First-principles data

- rhombohedral Li₄CdP₂ (space group R3̄m): PBE+D3(BJ) harmonic mean of the directional hole effective masses 0.641 m0
- MoSSe, sheet: DFT (LDA) (remark: doubtful) harmonic mean of the directional hole effective masses 0.592 m0